Q: What does DFT (r2SCAN) give for cubic double perovskite MoCaBa2O6?
A: The calculated band gap is 2.50 eV.

Q: What does r²SCAN+D3(BJ) give for In4Se3S (No. 12)?
A: The calculated band gap is 0.97 eV.

Q: What does DFT (PBEsol) give for the (11-20) Zn2SSe surface (No. 156) (3.9 Å film)?
A: The mean distance to the nearest neighbour is 2.274 Å, the distance between the film's outermost nuclei is 2.477 Å and the shortest distance between two atoms is 2.239 Å.

Q: What does WC give for the (11-20) Ge5SSe2Te2 surface (No. 160) (6.0 Å film)?
A: The ionization potential is 4.98 eV.

Task: estimate the optB86b-vdW result for zinc blende SiGe.
Answer: shear modulus (Hill average) 53.73 GPa, Young's modulus (Hill average) 130.4 GPa, energy of mixing from Ge and Si in the Fd-3m structure 37.37 meV/atom, Poisson's ratio (Hill average) 0.214, longitudinal speed of sound in a polycrystal 6.226 km/s and transverse speed of sound in a polycrystal 3.756 km/s

Q: What does DFT (PBE) give for a scandium-on-tantalum substitution in WTaS4 (No. 164) (1 in 6)?
A: The density of states within about 0.4 eV of the Fermi level is 0.286 states/eV per atom.

Q: What does PET-OMat-S (machine-learned potential) give for Al2GaIn5P6Sb2 (No. 42)?
A: The longitudinal speed of sound in a polycrystal is 4.689 km/s, the transverse speed of sound in a polycrystal is 2.591 km/s and the elastic Debye temperature is 288.9 K.

Task: estimate the MACE-MPA-0 (machine-learned potential) result for Cu3Ni2Co (No. 47).
Answer: volume 11.4 Å³ per atom

Q: What does GFN1-xTB (tight binding) give for a boron-on-carbon substitution in Si5C (No. 119) (1 in 5)?
A: The density of states within about 0.4 eV of the Fermi level is 0.183 states/eV per atom.

Q: What does PET-OMat-S (machine-learned potential) give for Co5Fe3 (No. 38)?
A: The volume is 10.8 Å³ per atom.

Task: estimate the SevenNet-l3i5+D3(BJ) (machine-learned potential) result for a neutral oxygen monovacancy (next to 2 Al, 1 Ga and 1 Zn) in Al3GaZn2O8 (No. 166) (28-atom cell, from the pure elements).
Answer: defect formation energy 5.92 eV

Task: estimate the DFT (PBEsol) result for L12 AgPt3 (Pm-3m).
Answer: energy of formation 0.03 eV per atom

Q: What does DFT (PBE) give for a neutral indium monovacancy in AlGaInSb3 (No. 44) (30-atom cell)?
A: The calculated widest gap near the Fermi level is 0.313 eV and the calculated gap between filled and empty levels is 0.000 eV.

Task: estimate the DFT (PBEsol) result for NiCoMn2 (No. 123).
Answer: volume 11.5 Å³ per atom

Task: estimate the MACE-MPA-0 (machine-learned potential) result for the (0001) face of SnO2 (tin dioxide) (No. 152) (10.4 Å film).
Answer: surface energy 0.35 J/m²

Task: estimate the HSE06@PBE result for a sheet of PbBr2 (Cmce) (3 layers).
Answer: calculated band gap 3.42 eV
In the lab, bulk PbBr2 (Pnma) shows a band gap of 4.23 eV (from exciton spectrum).